Simulation summary

At the r2SCAN level, F₆HgNaRb(112̄0) surface (space group No. 149) (8.8 Å thick film) shows a mean nearest-neighbour distance of 2.107 angstrom and a distance between the top and bottom atomic planes of the slab of 7.990 angstrom.
According to LDA, ordered PtS₀.₂₅Se₁.₇₅ (space group No. 156) has a near-Fermi-level density of states (DOS, window half-width ≈ 0.4 eV) of 0.242 states/eV per atom.
At the SOGGA11 level, NbV₂W₉ (space group No. 71) shows an atomic volume of 15.9 Å^3/atom.
According to r2SCAN, a Mn-on-Pd substitution (MnPd) in InPd (space group No. 221) (1 of 16 replaced) has a near-Fermi-level density of states (DOS, window half-width ≈ 0.4 eV) of 0.357 states/eV per atom, a spin polarisation in the vicinity of the Fermi level of -10.92 % and a highest spin moment of any atom of 4.024 Bohr magnetons.
At the r2SCAN level, a (110) film of AgAuTa (approximately 8 Å thick) shows a near-Fermi-level density of states (DOS, window half-width ≈ 0.2 eV) of 0.626 states/eV per atom.
According to MACE-MPA-0 (machine-learned potential), a Hf-on-Nb substitution (HfNb) in NbSn₄Ti (space group No. 140) (1 of 4 replaced) has a substitutional energy of -0.02 eV.
According to HSE06, CsRu2AsP (space group Cmcm) has an atomic volume of 23.8 Å^3/atom.
According to rev-vdW-DF2, a Sb-on-Nb substitution (SbNb) in CNb₂ (space group No. 164) (1 of 18 replaced) (remark: doubtful: it includes the strain energy of another functional's geometry) has a substitutional energy of 3.13 eV.
According to HSE06, F₂OPb₂(100) surface (space group No. 137) (16.3 Å thick film) has an ionisation energy of 7.05 eV.
According to PET-MAD-S 1.6 (machine-learned potential), AgMg₃Y₄ (space group No. 123) has an atomic volume of 26.7 Å^3/atom.
According to PBEsol, FeMnPtTi (space group No. 216) has a magnetic moment of 1.23 μB/atom.
According to vdW-DF3-opt1, the (110) surface of V2MoAu (space group P4/mmm) (11.0 Å film) (remark: doubtful: it includes the strain energy of another functional's geometry) has a surface energy of 2.28 J/m^2.
At the PBEsol level, FePd2Ni (space group P2/m) shows a lattice parameter a of 4.506 angstrom, a lattice parameter b of 2.661 angstrom and a cell length c of 4.618 angstrom.
At the r2SCAN level, Ag substituting for Hf in HfSi2 (space group C2/c) (1 in 10) shows a lattice parameter a of 3.659 angstrom, a lattice parameter b of 14.77 angstrom, a cell length c of 3.641 angstrom, an average nearest-neighbor distance at the 10-coordinate dopant site of 2.842 angstrom and a ΔV/V (per-atom volumes) of 1.295 %.
According to PBEsol, Ag₂BaS₂SiTe₂(100) surface (space group No. 5) (17.8 Å thick film) (remark: doubtful: the cells may differ in a second way, such as a distortion that only some of them made, so their differences needn't come from the stated change) has an EA of 4.11 eV.
According to SCAN, the (10-10) surface of LiIO3 (space group P63) (18.7 Å film) has an EA of 2.92 eV.
At the r2SCAN level, a neutral Se-on-S antisite (next to 3 Zr) in HfZr2S4Se2 (space group P-3m1) (36-atom cell) shows a calculated largest spacing between adjacent energy levels near the Fermi level of 0.768 eV and a calculated gap between the highest occupied and lowest unoccupied levels of 0.768 eV.
According to HSE06, the (100) surface of Pd2Au5Ag2 (space group C2/m) (8.5 Å film) (remark: doubtful) has a work function of 4.76 eV.
At the MS1 level, a sheet of MoSSe (space group No. 160) (4 ML) (remark: doubtful) shows an EA of 3.65 eV.
At the PBEsol level, a neutral vacancy on the Ge sublattice (VGe) in BaGe₂Rh₃ (space group No. 74) (36-atom supercell, referenced to the pure elements) shows a ΔEf of 3.11 eV.
At the HSE06 level, a (100) film of Ge₃Rh₅ (around 14 angstroms thick, outermost rhodium swapped out for platinum) shows a near-Fermi-level density of states (DOS, window half-width ≈ 0.2 eV) of 0.406 states/eV per atom.
According to SevenNet-l3i5 (machine-learned potential), CaGa₅PdPt(010) surface (space group No. 44) (11.0 Å thick film) has a surface energy of 0.67 J/m^2.
According to HSEsol, ordered CaCuAs₀.₅Sb₀.₅(112̄0) surface (space group No. 187) (8.6 Å thick film) has a calculated bandgap of 1.23 eV.
At the HSE06 level, a neutral interstitial O atom (Oᵢ) in Al₄CuRu₃ (space group No. 123) (32-atom simulation cell) shows a near-Fermi-level density of states (DOS, window half-width ≈ 0.4 eV) of 0.258 states/eV per atom.